Simulation summary

With r2SCAN on HSE06 geometries, we obtain for Re on Si's site in diamond cubic Si [Fd-3m] (charge 0, spin 1/2, about D2d symmetry, nucleus: Si with 4 Si at 2.35 to 2.36 Å, 4.51 Å from the atom with the most spin, mean of 8 alike) (remark: a mean over unlike nuclei or directions; the isotropic part lacks core polarization) an isotropic HFCC of ²⁹Si of 1.21 MHz and a ²⁹Si anisotropic HFCC A_aniso (A∥ = A_iso + 2A_aniso) of -0.28 MHz.